DFT results

formula  space group  method  electronic density of states near the Fermi level (within about 0.2 eV) [states/eV per atom]  spin polarization near the Fermi level [%]  largest atomic spin magnetic moment [μ_B]
CoPd2Cu4  R3m  DFT (PBEsol)  0.660  -43.77  1.726